GaEu$_{3}$O$_{6}$ in Cmc2$_{1}$ by r2SCAN meta-GGA → effective density of valence states at 300 K 1.3e+20 per cm³, distance to the next valence band of its spin 0.01 eV, distance to the valence top of the other spin 1.01 eV